Computed values

Au (Fm-3m), Se on Au's site at the coherent twin boundary on (111), relative to its site in the bulk
functional: PBEsol on rescaled r2SCAN geometries (VASP)
remark: not checked against measurements; a lower structure may be missing
segregation energy in a hexagonally stacked layer 0.0 Å from the fault centre: -0.052 eV
site energy at 2.4 Å from the fault center (cubic stacking): -0.051 eV

Ag (Fm-3m), Te on Ag's site at the coherent twin boundary on (111), relative to its site in the bulk
functional: RPBE on rescaled r2SCAN geometries (VASP)
remark: not checked against measurements
segregation energy in a hexagonally stacked layer 0.0 Å from the fault centre: -0.019 eV
site energy at 2.4 Å from the fault center (cubic stacking): -0.017 eV